Computed values

[r2SCAN+rVV10] Sr2Ga2O5 (Ima2): conduction-band density of states effective mass = 0.28 m₀, DOS effective mass m_d* for holes = 3.70 m₀, closest approach in energy of the next band to the lowest conduction band in the vicinity of the CBM = 2.76 eV, minimum directional electron effective mass = 0.27 m₀, m*_e along the heaviest axis = 0.31 m₀, energy separation between the CBM and the opposite-spin conduction band edge = 0.00 eV
[r2SCAN+U+rVV10, without spin-orbit coupling, at 300 K] NiUO4 (Imma): conduction-band density of states effective mass = 8.43 m₀, DOS effective mass m_d* for holes = 3.59 m₀
[r²SCAN] AgBiO2 (P21/m): conduction-band density of states effective mass = 0.50 m₀, DOS effective mass m_d* for holes = 2.97 m₀, averaged hole mass from the r2SCAN meta-GGA = 1.47 m₀, closest approach in energy of the next band to the lowest conduction band in the vicinity of the CBM = 1.43 eV, minimum directional electron effective mass = 0.40 m₀, m*_e along the heaviest axis = 0.62 m₀
[r²SCAN] BiScTe3 (R3m): conduction-band density of states effective mass = 2.34 m₀, DOS effective mass m_d* for holes = 0.28 m₀, averaged hole mass from the r2SCAN meta-GGA = 0.29 m₀, closest approach in energy of the next band to the lowest conduction band in the vicinity of the CBM = 0.53 eV, minimum directional electron effective mass = 0.79 m₀, m*_e along the heaviest axis = 0.99 m₀
[r2SCAN+rVV10] tetragonal perovskite NaTaO3: conduction-band density of states effective mass = 1.44 m₀, DOS effective mass m_d* for holes = 4.63 m₀, closest approach in energy of the next band to the lowest conduction band in the vicinity of the CBM = 0.00 eV, minimum directional electron effective mass = 0.30 m₀, m*_e along the heaviest axis = 0.64 m₀, energy separation between the CBM and the opposite-spin conduction band edge = 0.00 eV
[r2SCAN+rVV10] Ca2SnO4 (Pbam): conduction-band density of states effective mass = 0.39 m₀, DOS effective mass m_d* for holes = 8.06 m₀, closest approach in energy of the next band to the lowest conduction band in the vicinity of the CBM = 1.34 eV, minimum directional electron effective mass = 0.33 m₀, m*_e along the heaviest axis = 0.46 m₀, energy separation between the CBM and the opposite-spin conduction band edge = 0.00 eV
[r2SCAN+rVV10, without spin-orbit coupling, at 300 K] CaCdSe2 (P-4m2): conduction-band density of states effective mass = 0.22 m₀, DOS effective mass m_d* for holes = 5.34 m₀
[r2SCAN+rVV10] perovskite LaLuO3: conduction-band density of states effective mass = 3.32 m₀, DOS effective mass m_d* for holes = 2.93 m₀, closest approach in energy of the next band to the lowest conduction band in the vicinity of the CBM = 0.13 eV, minimum directional electron effective mass = 2.03 m₀, m*_e along the heaviest axis = 8.48 m₀, energy separation between the CBM and the opposite-spin conduction band edge = 0.00 eV
[r2SCAN+rVV10] chalcopyrite BeSnAs2: conduction-band density of states effective mass = 0.66 m₀, DOS effective mass m_d* for holes = 0.75 m₀, closest approach in energy of the next band to the lowest conduction band in the vicinity of the CBM = 0.06 eV, minimum directional electron effective mass = 0.23 m₀, m*_e along the heaviest axis = 1.45 m₀, energy separation between the CBM and the opposite-spin conduction band edge = 0.00 eV
[r2SCAN+rVV10] GaSiO3 (C2/c): conduction-band density of states effective mass = 3.08 m₀, DOS effective mass m_d* for holes = 5.41 m₀, closest approach in energy of the next band to the lowest conduction band in the vicinity of the CBM = 0.63 eV, minimum directional electron effective mass = 1.39 m₀, m*_e along the heaviest axis = 4.91 m₀, energy separation between the CBM and the opposite-spin conduction band edge = 0.00 eV
[r²SCAN] Mg4(CN2)N2 (Pnma): conduction-band density of states effective mass = 0.45 m₀, DOS effective mass m_d* for holes = 3.18 m₀, closest approach in energy of the next band to the lowest conduction band in the vicinity of the CBM = 0.65 eV, minimum directional electron effective mass = 0.38 m₀, m*_e along the heaviest axis = 0.54 m₀, energy separation between the CBM and the opposite-spin conduction band edge = 0.00 eV
[r²SCAN] Ag2GeO3 (P212121): conduction-band density of states effective mass = 0.59 m₀, DOS effective mass m_d* for holes = 2.44 m₀, closest approach in energy of the next band to the lowest conduction band in the vicinity of the CBM = 1.70 eV, minimum directional electron effective mass = 0.37 m₀, m*_e along the heaviest axis = 0.85 m₀, energy separation between the CBM and the opposite-spin conduction band edge = 0.00 eV
[r²SCAN] AcH3 (Fm-3m): conduction-band density of states effective mass = 2.51 m₀, DOS effective mass m_d* for holes = 0.35 m₀, averaged hole mass from the r2SCAN meta-GGA = 0.35 m₀, closest approach in energy of the next band to the lowest conduction band in the vicinity of the CBM = 0.00 eV, minimum directional electron effective mass = 0.53 m₀, m*_e along the heaviest axis = 0.53 m₀
[a calculation of effective masses (r2SCAN on HSE06's structure, without spin-orbit coupling)] RbBaPS4 (Pnma): conduction-band density of states effective mass = 0.89 m₀, DOS effective mass m_d* for holes = 3.12 m₀, average effective mass of holes = 1.55 m₀, closest approach in energy of the next band to the lowest conduction band in the vicinity of the CBM = 0.13 eV, minimum directional electron effective mass = 0.67 m₀, m*_e along the heaviest axis = 1.29 m₀
[a calculation of effective masses (r2SCAN on HSE06's structure, without spin-orbit coupling)] ordered In0.5Al0.5N (Pna2_1): conduction-band density of states effective mass = 0.22 m₀, DOS effective mass m_d* for holes = 2.71 m₀, average effective mass of holes = 1.99 m₀, closest approach in energy of the next band to the lowest conduction band in the vicinity of the CBM = 2.54 eV, minimum directional electron effective mass = 0.22 m₀, m*_e along the heaviest axis = 0.24 m₀
[r2SCAN+rVV10] ZnSbO2Cl (P2_1/m): conduction-band density of states effective mass = 0.67 m₀, DOS effective mass m_d* for holes = 1.46 m₀, closest approach in energy of the next band to the lowest conduction band in the vicinity of the CBM = 0.87 eV, minimum directional electron effective mass = 0.54 m₀, m*_e along the heaviest axis = 0.87 m₀, energy separation between the CBM and the opposite-spin conduction band edge = 0.00 eV
[r2SCAN+rVV10, without spin-orbit coupling, at 300 K] ordered AlTe0.5S2.5 (P1): conduction-band density of states effective mass = 1.37 m₀, DOS effective mass m_d* for holes = 6.73 m₀
[r²SCAN] AlSe (R3m): conduction-band density of states effective mass = 1.49 m₀, DOS effective mass m_d* for holes = 2.71 m₀, closest approach in energy of the next band to the lowest conduction band in the vicinity of the CBM = 1.22 eV, minimum directional electron effective mass = 0.46 m₀, m*_e along the heaviest axis = 0.88 m₀, energy separation between the CBM and the opposite-spin conduction band edge = 0.00 eV
[r2SCAN+rVV10] perovskite BiInO3 (Pna2_1): conduction-band density of states effective mass = 2.15 m₀, DOS effective mass m_d* for holes = 6.82 m₀, closest approach in energy of the next band to the lowest conduction band in the vicinity of the CBM = 0.00 eV, minimum directional electron effective mass = 0.79 m₀, m*_e along the heaviest axis = 2.15 m₀, energy separation between the CBM and the opposite-spin conduction band edge = 0.00 eV
[r2SCAN+rVV10] MgScAlO4 (R3m): conduction-band density of states effective mass = 7.96 m₀, DOS effective mass m_d* for holes = 11.03 m₀, closest approach in energy of the next band to the lowest conduction band in the vicinity of the CBM = 0.33 eV, minimum directional electron effective mass = 1.67 m₀, m*_e along the heaviest axis = 40.54 m₀, energy separation between the CBM and the opposite-spin conduction band edge = 0.00 eV
[r²SCAN] NdCuS2 (P2_1/c): conduction-band density of states effective mass = 0.52 m₀, DOS effective mass m_d* for holes = 0.93 m₀, closest approach in energy of the next band to the lowest conduction band in the vicinity of the CBM = 0.86 eV, minimum directional electron effective mass = 0.37 m₀, m*_e along the heaviest axis = 1.21 m₀, energy separation between the CBM and the opposite-spin conduction band edge = 0.00 eV
[r2SCAN+rVV10] SrAs2O6 (P-31m): conduction-band density of states effective mass = 0.47 m₀, DOS effective mass m_d* for holes = 16.70 m₀, closest approach in energy of the next band to the lowest conduction band in the vicinity of the CBM = 1.65 eV, minimum directional electron effective mass = 0.43 m₀, m*_e along the heaviest axis = 0.62 m₀, energy separation between the CBM and the opposite-spin conduction band edge = 0.00 eV
[r2SCAN+rVV10] CaIrO3-type Al2O3 (Cmcm): conduction-band density of states effective mass = 0.38 m₀, DOS effective mass m_d* for holes = 2.49 m₀, closest approach in energy of the next band to the lowest conduction band in the vicinity of the CBM = 2.04 eV, minimum directional electron effective mass = 0.34 m₀, m*_e along the heaviest axis = 0.42 m₀, energy separation between the CBM and the opposite-spin conduction band edge = 0.00 eV
[r2SCAN+rVV10, without spin-orbit coupling, at 300 K] MgGa2SiN4 (I-42m): conduction-band density of states effective mass = 0.28 m₀, DOS effective mass m_d* for holes = 1.87 m₀
[r2SCAN+rVV10] ordered Cd0.8Zn0.2Te (R3m): conduction-band density of states effective mass = 0.10 m₀, DOS effective mass m_d* for holes = 1.29 m₀, closest approach in energy of the next band to the lowest conduction band in the vicinity of the CBM = 0.61 eV, minimum directional electron effective mass = 0.10 m₀, m*_e along the heaviest axis = 0.12 m₀, energy separation between the CBM and the opposite-spin conduction band edge = 0.00 eV
[r²SCAN] Ca4ZnO5 (C2/m): conduction-band density of states effective mass = 0.45 m₀, DOS effective mass m_d* for holes = 6.38 m₀, closest approach in energy of the next band to the lowest conduction band in the vicinity of the CBM = 1.47 eV, minimum directional electron effective mass = 0.43 m₀, m*_e along the heaviest axis = 0.52 m₀, energy separation between the CBM and the opposite-spin conduction band edge = 0.00 eV
[r2SCAN+rVV10] ZnSiF6 (R-3): conduction-band density of states effective mass = 0.57 m₀, DOS effective mass m_d* for holes = 10.69 m₀, minimum directional electron effective mass = 0.54 m₀, m*_e along the heaviest axis = 0.59 m₀, energy separation between the CBM and the opposite-spin conduction band edge = 0.00 eV, minimum VB1–VB2 splitting over states near the VBM = 0.07 eV
[r2SCAN, without spin-orbit coupling, at 300 K] Cs2BaNb2O7 (Fmm2): conduction-band density of states effective mass = 1.91 m₀, DOS effective mass m_d* for holes = 5.74 m₀
[r²SCAN] ZrSnTe4 (Cmc21): conduction-band density of states effective mass = 0.76 m₀, DOS effective mass m_d* for holes = 0.66 m₀, averaged hole mass from the r2SCAN meta-GGA = 0.43 m₀, closest approach in energy of the next band to the lowest conduction band in the vicinity of the CBM = 0.00 eV, minimum directional electron effective mass = 0.32 m₀, m*_e along the heaviest axis = 0.52 m₀
[r2SCAN+rVV10] zircon-type HfSiO4: conduction-band density of states effective mass = 10.38 m₀, DOS effective mass m_d* for holes = 3.33 m₀, closest approach in energy of the next band to the lowest conduction band in the vicinity of the CBM = 0.00 eV, minimum directional electron effective mass = 1.61 m₀, m*_e along the heaviest axis = 18.28 m₀, energy separation between the CBM and the opposite-spin conduction band edge = 0.00 eV
[a calculation of effective masses (r2SCAN on HSE06's structure, without spin-orbit coupling)] PbB4O7 (Pmn2_1): conduction-band density of states effective mass = 0.64 m₀, DOS effective mass m_d* for holes = 2.10 m₀, average effective mass of holes = 2.02 m₀, closest approach in energy of the next band to the lowest conduction band in the vicinity of the CBM = 0.81 eV, minimum directional electron effective mass = 0.64 m₀, m*_e along the heaviest axis = 0.69 m₀
[r2SCAN+rVV10, without spin-orbit coupling, at 300 K] ordered Cd0.75Zn0.25Se (P-43m): conduction-band density of states effective mass = 0.10 m₀, DOS effective mass m_d* for holes = 2.30 m₀